* InAlO3 (indium aluminum oxide) [No. 155]: PBE energy of formation -2.13 eV per atom
* V2O5 (vanadium oxide) [No. 25]: PBE (remark: doubtful: it includes the strain energy of another functional's geometry) energy of formation -2.07 eV per atom [measured: V2O5 (Pmmn): formation enthalpy -370.6 kcal/mol (298.15 K)]
* ZrN (zirconium nitride) [No. 194]: PBEsol energy of formation -2.13 eV per atom [measured: ZrN (fcc metal lattice, Fm-3m): formation enthalpy -365.3 kJ/mol (298 K)]
* Re3MoS4Se4 [Pm]: PET-OMat-S (machine-learned potential) (remark: doubtful: it includes the strain energy of another functional's geometry) energy of formation -0.37 eV per atom